Computed values

Formula & Symmetry & Method & Calculated electronic band gap of a single layer [eV] \\
\hline
technetium trichloride (TcCl$_{3}$) & R$\bar{3}$m & HSE06 hybrid DFT & 2.00 \\